Within DD-RSH-CAM, a substitutional hydrogen impurity at the carbon site in 3C-SiC is found to have a nearest-neighbour distance dNN of H (neighbour: Si), charge +1 of 1.61 Å, an off-centre displacement of the H atom at charge +1 of 1.04 Å, a nearest-neighbour distance dNN of H (neighbour: Si), charge 0 of 1.61 Å and an off-centre displacement of the H atom at charge 0 of 0.94 Å.